Calculated properties

## Ni at the Σ11 (113)[1-10] symmetric tilt grain boundary in fcc Rh, substituting for Rh, 8.35 solute atoms per nm²
r2SCAN results
remark: the functionals differ on the solute's moment
m_Ni, magnetic moment of the Ni solute: 0.88 μ_B